PBEsol on HSE06 geometries run on theta-Al2O3, N_O–Hf_Al complex, charge -1, spin 1/2, on the Al site with 6 O at a mean 1.93 Å and the O site with 4 Al at a mean 1.93 Å, about Cs symmetry, nucleus: Al with 6 O at 1.83 to 2.02 Å, 4.44 Å from the atom with the most spin finished: ²⁷Al quadrupolar coupling constant = -4.88 MHz, spin density integrated over the atom's Voronoi cell = 0.010 electrons
r²SCAN on HSE06 geometries run on w-AlN, point defect Ru_Al, charge -2, spin 3/2, about C3v symmetry, nucleus: Al with 4 N at 1.87 to 1.91 Å, 5.26 Å from the atom with the most spin, mean of 6 alike finished: ²⁷Al quadrupolar coupling constant = 2.22 MHz, spin density integrated over the atom's Voronoi cell = 0.002 electrons